AlSb, substitutional C on the Sb site, q = -1; DFT-PBEsol; radial distance R of the 4 nearest Al atoms from C: 2.05 Å; C–Al bond-stretching force constant (4 nearest Al neighbours): 5.9 eV/Å²
wurtzite AlN (P63mc), C on N's site, neutral, 1 unpaired electron; DFT (r2SCAN); minimum carbon–aluminum separation r_min: 1.92 Å; C–Al stretching force constant for the nearest Al atom: 12.1 eV/Å²; distance from C to each of its 2nd to 3rd closest Al neighbors: 1.94 Å; C–Al stretching force constant for the 2nd to 3rd nearest Al atoms: 9.5 eV/Å²; C–Al distance (4th nearest Al atom): 2.02 Å; k_stretch(C–Al) for the 4th nearest Al: 4.8 eV/Å²